r²SCAN run on half-Heusler TiIrAs (F-43m), +1% biaxial strain in the (001) plane, other dimensions held finished: average nearest-neighbor distance = 2.574 Å, d_min(As–first shell) = 2.574 Å, maximum first-shell bond length around arsenic = 2.574 Å
r²SCAN run on tetragonal Ta2Ge (I4/mcm, No. 140), in the Hf2Ge lattice finished: average nearest-neighbor distance = 2.749 Å, mean distance d_avg of the 15 nearest atoms from the Ta site = 3.205 Å
r²SCAN run on KTaO3 (Pm-3m), +2.4% shear strain between [001] and [110] finished: average nearest-neighbor distance = 2.156 Å, d_min(O–first shell) = 1.995 Å, maximum first-shell bond length around oxygen = 1.995 Å
PBEsol run on TaWZr2C4 (P2/m), on the lattice of TaWV2C4 finished: average nearest-neighbor distance = 2.111 Å, mean distance d_avg of the 6 nearest atoms from the Zr site = 2.170 Å
r²SCAN run on YAgS2 (P212121), on the lattice of YAgSe2 finished: average nearest-neighbor distance = 2.560 Å, mean distance d_avg of the 5 nearest atoms from the S site = 2.852 Å
r²SCAN run on monoclinic KNaNb2O6 (NKN) (Pm, No. 6), (001) biaxial strain, ε∥ = -2.25%, ε⊥ = 0 finished: average nearest-neighbor distance = 2.024 Å, d_min(Na–first shell) = 2.473 Å, maximum first-shell bond length around sodium = 3.123 Å
r²SCAN run on Mg2Cd2HgTe5 (Imm2), +1.6% biaxial strain in the (100) plane, other dimensions held finished: average nearest-neighbor distance = 2.841 Å, d_min(Hg–first shell) = 2.875 Å, maximum first-shell bond length around mercury = 2.884 Å
HSE06 run on orthorhombic InGa3P3As (Amm2, No. 38), +1% strain along the [001] axis, no transverse cell relaxation finished: average nearest-neighbor distance = 2.405 Å, d_min(As–first shell) = 2.478 Å, maximum first-shell bond length around arsenic = 2.494 Å
r²SCAN run on tetragonal Fr2RbH3 (I4/mmm, No. 139), (100) biaxial strain, ε∥ = -3%, ε⊥ = 0 finished: average nearest-neighbor distance = 2.997 Å, d_min(Rb–first shell) = 2.902 Å, maximum first-shell bond length around rubidium = 3.137 Å
HSE06 run on orthorhombic In3GaP2As2 (Amm2, No. 38), applied [100]–[010] shear of +1.12% finished: average nearest-neighbor distance = 2.502 Å, d_min(P–first shell) = 2.466 Å, maximum first-shell bond length around phosphorus = 2.588 Å
r²SCAN run on MgZn2SSe2 (P3m1), on the lattice of MgCd2SSe2 finished: average nearest-neighbor distance = 2.444 Å, mean distance d_avg of the 6 nearest atoms from the Zn site = 2.814 Å
r²SCAN run on tetragonal InGa5P6 (P-4m2, No. 115), in the InGa5As6 lattice finished: average nearest-neighbor distance = 2.474 Å, mean distance d_avg of the 4 nearest atoms from the P site = 2.487 Å
PBEsol run on trigonal Ca2Au2AsP (P3m1, No. 156), applied [0001]–[11-20] shear of +3.6% finished: average nearest-neighbor distance = 2.688 Å, d_min(Ca–first shell) = 3.083 Å, maximum first-shell bond length around calcium = 3.265 Å
HSE06 run on trigonal MgHgSe2 (P3m1, No. 156), in the MgHgS2 lattice finished: average nearest-neighbor distance = 2.500 Å, mean distance d_avg of the 4 nearest atoms from the Se site = 2.512 Å
r²SCAN run on rock-salt ZrN (Fm-3m), +2.4% uniaxial strain along [001], other dimensions held finished: average nearest-neighbor distance = 2.293 Å, d_min(Zr–first shell) = 2.293 Å, maximum first-shell bond length around zirconium = 2.348 Å
r²SCAN run on tetragonal SrZn2Al2 (I4/mmm, No. 139), in the LaZn2Al2 lattice finished: average nearest-neighbor distance = 2.686 Å, mean distance d_avg of the 16 nearest atoms from the Sr site = 3.359 Å
r²SCAN run on InGa2NAs2 (Imm2), +2.25% shear strain between [100] and [001] finished: average nearest-neighbor distance = 2.277 Å, d_min(N–first shell) = 2.104 Å, maximum first-shell bond length around nitrogen = 2.241 Å
PBEsol run on monoclinic BiTeS (C2/m, No. 12), +3.6% strain along the [010] axis, no transverse cell relaxation finished: average nearest-neighbor distance = 2.727 Å, d_min(S–first shell) = 2.687 Å, maximum first-shell bond length around sulfur = 3.014 Å
r²SCAN run on hexagonal NbIrLi (P-62m, No. 189), in the NbIrZn lattice finished: average nearest-neighbor distance = 2.645 Å, mean distance d_avg of the 12 nearest atoms from the Li site = 2.796 Å
PBEsol run on InAl2P2As (I-4m2), on the lattice of InAl2P2Sb finished: average nearest-neighbor distance = 2.492 Å, mean distance d_avg of the 4 nearest atoms from the As site = 2.526 Å
r²SCAN run on orthorhombic V4NiGa (Cmmm, No. 65), in the V4AuGa lattice finished: average nearest-neighbor distance = 2.601 Å, mean distance d_avg of the 14 nearest atoms from the Ni site = 2.837 Å
r²SCAN run on rhombohedral Zn4HgTe5 (R3m, No. 160), in the Cd4HgTe5 lattice finished: average nearest-neighbor distance = 2.800 Å, mean distance d_avg of the 4 nearest atoms from the Zn site = 2.819 Å
r²SCAN run on tetragonal Ti3Cu4 (I4/mmm, No. 139), (001) biaxial strain, ε∥ = +2%, ε⊥ = 0 finished: average nearest-neighbor distance = 2.613 Å, d_min(Ti–first shell) = 2.640 Å, maximum first-shell bond length around titanium = 3.177 Å
r²SCAN run on WP2 (Cmc21), +4.5% shear strain between [010] and [100] finished: average nearest-neighbor distance = 2.256 Å, d_min(W–first shell) = 2.452 Å, maximum first-shell bond length around tungsten = 2.522 Å